Compound  Symmetry  System  Theory  Remark  Result
the reaction CHCC* → CH* + C2* on Co/Si-terminated CoSi(100)  -  -  harmonic transition-state theory on r2SCAN+rVV10//rev-vdW-DF2  the same calculation in rev-vdW-DF2 missed its lab check on barriers; the slab's lower magnetic state isn't used  log10 of the forward rate constant in s⁻¹ (200 °C) -3.2; log10 of the forward rate constant in s⁻¹ (300 °C) -0.4; log10 of the forward rate constant in s⁻¹ (400 °C) 1.7; log10 of the backward rate constant in s⁻¹ (300 °C, per site at unit coverages) 2.0
the reaction CH2CHC* → CHCHC* + H* on Al-terminated RuAl(100)  -  -  rev-vdW-DF2  this method missed its lab check  activation barrier from the adsorbed reactant 1.23 eV
NH3(ads) on Cl-precovered Rh(111) with an Cl areal density of 7.0 × 10^14 cm⁻²  -  A = 1.01 nm²  rev-vdW-DF2  -  net Bader charge on the adsorbate 0.23 e; work function change on adsorption -0.08 eV; highest harmonic wavenumber of the adsorbate 3270 cm-1
hydrogenated amorphous Si network (H12Si108) in which 10% of the atoms are H  -  reaction Si-Si + HF → Si-F + H-Si of one molecule with one Si-Si bond, at one 2.43 Å bond picked for a low product, with the attacked Si bonded to 4 Si, and the leaving Si to 4 Si at angles of 62°, 91° and 119° to the bond  r2SCAN+rVV10  a learned potential made the glass; other bonds change too; some cells of the glass have a lower form; the highest of 2 saddles  zero-point correction to the transition-state energy (relative to the free gas and the empty glass) -0.10 eV
CH3C(CH2)(CH3)N* → CH3C(CH2)CH3* + N* on the Mo/Si-terminated (110) surface of tetragonal MoSi2  -  -  rev-vdW-DF2  -  C-N distance in the transition state (breaking bond) 2.06 Å; magnitude of the transition state's imaginary frequency (rigid slab) 315 cm-1; net Bader charge on the adsorbate in the transition state -1.87 e; zero-point correction to the forward barrier -0.05 eV
isolated Rb⁰–Hf⁰ atom pair  -  lowest-energy electronic solution found  scalar-relativistic r2SCAN  -  highest occupied orbital energy (1.4 Å apart) -3.19 eV; highest occupied orbital energy (1.5 Å apart) -3.10 eV; highest occupied orbital energy (1.6 Å apart) -3.12 eV; highest occupied orbital energy (1.8 Å apart) -2.89 eV; highest occupied orbital energy (2 Å apart) -2.63 eV; highest occupied orbital energy (2.2 Å apart) -2.53 eV
a-In–Ga–Zn–O with cation ratio In:Ga:Zn = 1:1:4  -  Zn atom (neighbours O at 1.90, 1.93, 1.96 and 2.07 Å; nearest metal Zn at 3.05 Å; 3.33 Å from the defect) at interstitial H (charge 0; as H on metal; nearest metals Zn at 1.8 Å, Zn at 1.8 Å, Ga at 3.1 Å, In at 3.1 Å and Zn at 3.2 Å)  HSE06 on r2SCAN geometries  a learned potential made the glass; the structure isn't a minimum in HSE06; this form is never the stable one in HSE06  net s spin on the atom (in its PAW sphere) -0.001 electrons; net p spin on the atom (in its PAW sphere) -0.001 electrons; net d spin on the atom (in its PAW sphere) 0.002 electrons
Be,O-codoped wurtzite Al0.67Sc0.33N with 4.17% of the cation sites occupied by Be and 4.17% of the anion sites by O  -  fully relaxed, one Al30Sc16Be2N46O2 SQS, uniform switching through the layered hexagonal (P6_3/mmc) structure  DFT-r2SCAN  not checked against measurements  switching barrier 101.1 meV per formula unit; energy of the reversed state relative to the start, with the dopants left in place 1.6 meV per formula unit; spontaneous polarization (half the charge switched along c) 109.6 μC/cm²
CF3 on an amorphous SiO2 film surface with [OH] = 4.1 nm⁻²  -  coverage 0.69 per nm², reacted: split into CF2 (on O) and F (on Si), 1 C-F bond opened  r2SCAN+rVV10  this method missed its lab check; one small patch, and a learned potential made the glass; the surface is metastable, as it has a lower form; other products may be lower  reactive adsorption energy from the gas (negative if exothermic) -1.47 eV
gaseous CoF2(NH2)  -  name: amidodifluorocobalt  ωB97M-V//ωB97X-D3(BJ)  a structure keeps a stray imaginary mode  Co 3d share of the extra electron's orbital in the relaxed anion 87 %; N 2p share of the extra electron's orbital in the relaxed anion 6 %; F 2p share of the extra electron's orbital in the relaxed anion 5 %; root-mean-square radius of the extra electron's orbital in the relaxed anion 1.0 Å
ring-C5 adsorbed on Ir(211)  -  ring-C5: a ring of bare carbon atoms  rev-vdW-DF2  -  net Bader charge on the adsorbate -0.97 e; work function change on adsorption (one adsorbate per 1.09 nm²) 0.10 eV; highest harmonic wavenumber of the adsorbate 1020 cm-1
monoclinic hafnium(IV) oxide  -  N_O center, charge 0, spin 1/2, on the O site with 3 Hf at a mean 2.08 Å, about C1 symmetry, nucleus: O with 3 Hf at 2.03 to 2.15 Å, 2.78 Å from the atom with the most spin  r2SCAN on HSE06 geometries  this charge is never the stable one; in a test radical the isotropic part was over 25% off the all-electron value  isotropic ¹⁷O hyperfine coupling a -13.6 MHz; axial ¹⁷O hyperfine coupling b (A∥ = a + 2b) -6.24 MHz
gaseous TiHF3⁺  -  doublet, rearranged, cation of: trifluorohydridotitanium  ωB97X-D3(BJ)  -  zero-point energy 0.421 eV; lowest harmonic wavenumber 66 cm-1; highest harmonic wavenumber 3870 cm-1
F-doped silicon oxide (SiOF) with 7 at.% F (amorphous Si36F8O68 model)  -  reaction Si-F + NH3 → Si-NH2 + HF of one molecule with one Si-F bond, at one 1.58 Å bond picked for a low transition state, with the attacked Si bonded to F at 1.58, O at 1.60, O at 1.61 and O at 1.62 Å, and the leaving F to Si at 1.58 Å, the 2nd of 2 such  PBE0-D3(BJ) on r2SCAN+rVV10 geometries  barely checked against measurements; the glass is a bond-switching model; other bonds change too; probably about 0.2 eV too low, to judge by coupled cluster on molecules; the highest of 2 saddles  transition-state energy (relative to the free gas and the empty glass) 0.56 eV; activation barrier (from the molecule's lowest state beside the bond) 1.02 eV
amorphous Si3N4 film surface with NH2 and NH site densities of 4.3 and 4.3 nm⁻², respectively  -  reaction N-H* + MoO2Cl2 → N-MoO2Cl* + HCl at a full inhibitor layer of hexafluoroacetylacetone (enol) (bound by Hhfac + NH2* → C5HO2F6* + NH3; 1.7 per nm²), less one molecule per cell,, supercell area of 1.16 nm²  optB88-vdW//r2SCAN+rVV10  not checked against measurements; from a constrained structure, not a true saddle; its edge-sharing tetrahedra may be unusually reactive; one patch of a glass that a learned potential made; the slab has a lower form  transition-state energy (relative to the separated reactants) -0.17 eV; activation barrier (from the adsorbed state) 1.04 eV
reaction Ti(N(CH3)2)(Cp)* → Ti(N(CH3)2)* + (Cp)* on Si/Ti-terminated C54-TiSi2(131) (axes a < b < c)  -  -  harmonic transition-state theory on RPBE//rev-vdW-DF2  a much lower path may exist; the saddle is mainly another motion than the bond's breaking  log10 of the forward rate constant in s⁻¹ (200 °C) -6.7; log10 of the forward rate constant in s⁻¹ (300 °C) -3.0; log10 of the forward rate constant in s⁻¹ (400 °C) -0.5; log10 of the backward rate constant in s⁻¹ (300 °C, per site at unit coverages) 4.6
ZnInGaO4  R3m  Hf on In's site, ordered model, charge +1, no free-carrier scattering, 1e20 defects/cm³, 300 K, relaxation-time approximation  HSE06 (partly with r2SCAN force constants) + T-matrix and Boltzmann transport  the same calculation in r2SCAN missed its lab check on dopants that give free carriers; the defect's scattering is probably a little low; the real, disordered material conducts heat much less well  phonon frequency (below which 50% of the heat is carried) 1.7 THz; phonon mean free path (below which 50% of the heat is carried) 190 nm
dissociative attachment of a free electron to SiHClBr2 (gas phase, products SiHBr2⁻ and Cl)  -  -  PBE0-D3(BJ)//ωB97X-D3(BJ)  not checked against measurements  thermochemical threshold energy at 0 K 2.06 eV
aqueous conversion of [La(OH)2(H2O)5]⁺ (distorted pentagonal bipyramidal, singlet) to [La(OH)2(H2O)3]⁺ (square pyramidal, singlet)  -  balanced with H2O(l)  r2SCAN-D4/SMD//B3LYP-D4 with no outer waters  not checked against measurements  standard Gibbs energy change at 25 °C -7.2 kJ/mol
ZrO2:Ce (6.25 cat%) in the monoclinic P21/c phase  -  ε_xx = ε_yy = -1% referred to the polar phase's (001) plane, this phase's own lowest-energy orientation, one SQS realization, Zr30Ce2O64  DFT-PBEsol  not checked against measurements  calculated band gap (counting any defect levels) 2.3 eV
bixbyite diindium trioxide  -  Sc_In center, lowest-energy configuration for each charge state  HSEsol  the supercell may bias an open shell's anisotropy; not checked against measurements  lowest principal value of the elastic dipole (positive if it expands the crystal) (charge +1, Fermi level at the valence band top) -3.4 eV; middle principal value of the elastic dipole (positive if it expands the crystal) (charge +1, Fermi level at the valence band top) 0.1 eV; highest principal value of the elastic dipole (positive if it expands the crystal) (charge +1, Fermi level at the valence band top) 0.7 eV
a-In–Ga–Zn–O with cation ratio In:Ga:Zn = 2:3:1  -  14 O atoms (those within 4 Å of the defect) at interstitial H (charge -1; as H on metal; nearest metals Zn at 1.6 Å, Ga at 2.6 Å, Ga at 2.7 Å, Ga at 3.1 Å and Ga at 3.1 Å)  DFT-r2SCAN  not checked against measurements; a learned potential made the glass; usually not the lowest form at this charge; without the cell's charged background, about 0.2 eV higher per unit of positive charge  mean initial-state O 1s binding-energy shift (relative to the same atoms without the defect) -0.19 eV
atomic F coadsorbed with 8.0 preadsorbed O atoms per nm² on Mo(110)  -  A = 1.12 nm²  rev-vdW-DF2  -  net Bader charge on the adsorbate -0.69 e; work function change on adsorption 0.16 eV; highest harmonic wavenumber of the adsorbate 396 cm-1
L21 Ni2TiSn  -  geometry optimized at the r²SCAN level  LAK  the lattice has imaginary phonons at 295 K in one or more functionals  mean Fermi velocity 3.70 ×10⁵ m/s
one In atom on free-standing monolayer 1H-MoSe2 with one Mo vacancy  -  -  r2SCAN+rVV10  this method missed its lab check  binding energy (at its deepest site, against the free atom, positive if bound) 4.71 eV; energy relative to bulk In (at its deepest site) -2.07 eV; energy relative to an adatom on the pristine sheet (at its deepest site) -3.50 eV
isolated Cl⁰–Ga⁰ atom pair  -  head-on approach along the lowest potential curve found, at the stated c.m. energy  scalar-relativistic MP2  not checked against measurements  distance of closest approach (at 1 eV) 1.589 Å; distance of closest approach (at 3 eV) 1.532 Å; distance of closest approach (at 10 eV) 1.401 Å; distance of closest approach (at 30 eV) 1.209 Å; distance of closest approach (at 100 eV) 0.940 Å; distance of closest approach (at 300 eV) 0.709 Å
gaseous GaMe2(AsH3)  -  name: (arsine)dimethylgallium  binary-encounter-Bethe (BEB) theory on Hartree-Fock orbitals with an ωB97M-V threshold  not checked against measurements  peak total electron-impact ionization cross section 14.8 Å²; electron energy at the peak of the ionization cross section 65 eV
gaseous MgH(OH)  -  name: hydrido(hydroxo)magnesium  binary-encounter-Bethe (BEB) theory on Hartree-Fock orbitals with an ωB97M-V threshold  not checked against measurements  peak total electron-impact ionization cross section 5.01 Å²; electron energy at the peak of the ionization cross section 66 eV
isolated Ar⁰–Cd⁰ atom pair  -  energies in the center-of-mass system, classical scattering by the repulsive branch of the lowest state identified  scalar-relativistic Hartree-Fock  not checked against measurements  momentum-transfer cross section (at 100 eV) 4.32 Å²; momentum-transfer cross section (at 300 eV) 2.53 Å²; momentum-transfer cross section (at 1000 eV) 1.35 Å²
gaseous Sn(nBu)Cl2  -  name: butyldichlorotin  ωB97X-D3(BJ)  -  Sn-C distance (center to ligand) 2.173 Å; Sn-Cl distance (center to ligand) 2.341 Å; smallest C-Sn-Cl angle 107 degrees; largest C-Sn-Cl angle 108 degrees; Cl-Sn-Cl angle 104 degrees
monoclinic zirconium(IV) oxide  -  Ti_i center  r2SCAN with HSE06 band edges  a lower state may be missing; less sure for a partly filled d or f shell; the host's gap may be too narrow  transition level above valence band (+3/+2) 3.10 eV; transition level below conduction band (+3/+2) 2.11 eV; transition level above valence band (+2/+1) 3.93 eV; transition level below conduction band (+2/+1) 1.27 eV
cubic boron nitride  -  Mg_B center, optimal growth conditions for doping, Mg at -0.85 eV and B at -1.6 eV on a chemical-potential scale where the pure elements are 0  r2SCAN with HSE06 band edges  not converged with the cell's size; not checked against measurements  formation energy with Fermi level at valence band top (charge +1) 5.53 eV; formation energy with Fermi level at valence band top (charge -1) 7.37 eV; formation energy with Fermi level in mid gap 4.47 eV